Calculated properties

With r2SCAN, we obtain for Ta₂Sn₄Pt₂PSe₁₅ (space group Cm, no. 8) (near configuration) a density of states within about 0.4 eV of the Fermi level of 0.287 states/eV per atom.
With HSE06, we obtain for an ordered Sc₀.₄In₀.₂Al₀.₄N(0 1 0) slab (space group Imm2, no. 44) (t_film = 4.4 Å) a calculated band gap of 2.7 eV.